Calculated properties

According to HSE06, a substitutional Cd impurity at the Ga site (CdGa) in β-gallium oxide (C2/m, monoclinic) (charge +1, spin 1, on the Ga site with 6 O at a mean 2.00 Å, about Cs symmetry, nucleus: O with 3 Ga at 1.89 to 2.13 Å and 1 Cd at 2.13 Å, 2.99 Å from the atom with the most spin) has a principal ¹⁷O hyperfine value (smallest in size) of 5.83 MHz, a principal ¹⁷O hyperfine value (middle in size) of 6.00 MHz, a principal ¹⁷O hyperfine value (largest in size) of -60.2 MHz and a core-polarization part of the isotropic ¹⁷O hyperfine coupling of 19.0 MHz.

At the r2SCAN level, an isolated 1.42 nm thick (100) slab of Mo3Al (Pm-3n, cubic) (11 atomic planes, Al/Mo termination top and bottom) shows a relaxed interlayer spacing (layers 1 and 2 from the top) of 1.021 Å, a relaxed interlayer spacing (layers 2 and 3 from the top) of 1.373 Å and a relaxed interlayer spacing (layers 3 and 4 from the top) of 1.189 Å.

According to HSE06 ΔSCF on r²SCAN+rVV10 geometries, a C atom (bonded to O and 2 C; one of 2 alike) of intact adsorbed 2,2,6,6-tetramethyl-3,5-heptanedione (enol) on HfO2(-111) (monoclinic, hydroxylated, 2.3 terminal OH nm⁻² + 2.3 bridging OH nm⁻²) (coverage 0.57 × 10¹⁴ cm⁻²) (remark: its lab check passed, but had no case like this; at best metastable, as a reacted form is lower; less sure, as electrons probably drifted into a level that the hole pulls down) has a core-level C 1s binding energy (from the vacuum level of the adsorbate-free surface, calibrated to one measured line) of 292.66 eV.

At the HSE06 level, an O interstitial (O_i) in bixbyite yttrium oxide (net spin moment: 1 μB for charge +1, 0 μB for charge 0) (remark: from an extrapolated curve; such barriers missed their lab check, and real ones can be far lower) shows a Marcus capture barrier (electron capture at charge +1) of 1.99 eV.

At the ωB97M-V/SMD//B3LYP-D4 level, the aqueous cleavage of the Si-O bond of Si(OH)3-OAs(OH)2 (a cluster model of arsenic-doped oxide) by F⁻ with NH4⁺ (reactants plus 3 explicit H2O, preformed etchant complex conc. 1 M, associative mechanism) (remark: this method missed its lab check) shows a Gibbs energy barrier at 25 °C (largest rise from the reactants or any minimum reached first) of 46.5 kJ/mol and a log10 of the Eyring rate per bond in s⁻¹ (25 °C, 1 mol/L of preassociated etchant) of 4.6.

According to r²SCAN+rVV10 on rescaled r²SCAN geometries, F in an interstitial position (F_i) in Ta4N5 (I4/m, tetragonal) (at 1 bar F2, assuming no compound formation) (remark: not checked against measurements) has a log10 of the solubility in F atoms per host atom (100 °C) of -3.2, a log10 of the solubility in F atoms per host atom (400 °C) of -3.8 and a log10 of the solubility in F atoms per host atom (800 °C) of -4.0.

According to transition-state theory on RPBE, the W monomer on Al(111) with a quarter of the first-layer atoms replaced by Mg (remark: not checked against measurements; the adatom is metastable, as it's lower once it enters or rearranges the surface; functionals disagree on its spin; the added element's arrangement is assumed; the prefactor is assumed, and may be tenfold off) has a rate per path of hopping in the easiest direction (25 °C) of 1400 s⁻¹, a rate per path of hopping in the easiest direction (100 °C) of 150000 s⁻¹, a rate per path of hopping in the easiest direction (250 °C) of 3.4e+07 s⁻¹ and a rate per path of hopping in the easiest direction (400 °C) of 7.4e+08 s⁻¹.

At the PBEsol level, an isolated Y adatom on Ag(111) (remark: the same calculation in r2SCAN+rVV10 missed its lab check on barriers) shows a hopping diffusion barrier in the easiest direction of 0.027 eV.

According to PBE0-D3(BJ)/SMD//B3LYP-D4, the H3PO4-mediated splitting of the Ti–O bond in the Ti(OSiH3)2(OH)-OSiH3 cluster model of titanium silicate in aqueous media (3 added explicit waters, c(etchant) = 1 mol/L, via initial addition of the new group to the metal) (remark: this method missed its lab check; includes the metal's uptake of water; the metal may hold too few waters; forms with a further bridge, which can be much lower, were left out) has a Gibbs energy of the reactant complex relative to the separated reactants (25 °C) of 4.0 kJ/mol, a Gibbs energy of the first transition state relative to the separated reactants (Ti-O forms, 25 °C) of 24.9 kJ/mol, a Gibbs energy of the first intermediate relative to the separated reactants (with the bond whole and a new group other than water on the metal, 25 °C) of -21.8 kJ/mol, a Gibbs energy of the second intermediate relative to the separated reactants (with the bond whole and a new group other than water on the metal, 25 °C) of -1.5 kJ/mol and a Gibbs energy of the product complex relative to the separated reactants (25 °C) of 3.9 kJ/mol.

At the r2SCAN level, the twin boundary in TaN (WC-type, twin plane (44-83)) (remark: not checked against measurements; a lower structure may exist) shows a grain boundary energy of 2.963 J/m² and an excess volume per area of 0.60 Å.

According to HSE06, an O vacancy–N complex near the amorphous Al2O3/bixbyite In2O3(001) interface (site in bixbyite In2O3, depth 7.3 Å, origin at interface 1) (remark: one site in one model; the defect moves or rebonds away from this site; an unsure charge correction; not checked against measurements) has a passivation reaction energy (negative if exothermic) exchanging atoms with N2 molecules (Fermi level at mid-gap of bixbyite In2O3) of 2.99 eV.

According to harmonic transition-state theory on optB88-vdW//rev-vdW-DF2, scission of surface-bound SiCl2(CH3)2 into surface-bound SiCl2CH3 and CH3 on Cu(111) (remark: the same calculation in rev-vdW-DF2 missed its lab check on barriers) has a log10 of the forward rate constant in s⁻¹ (200 °C) of -13.6, a log10 of the forward rate constant in s⁻¹ (300 °C) of -8.9, a log10 of the forward rate constant in s⁻¹ (400 °C) of -5.6, a log10 of the backward rate constant in s⁻¹ (300 °C, per site at unit coverages) of -3.7 and a log10 of the reaction probability per collision from the gas (300 °C) of -20.5.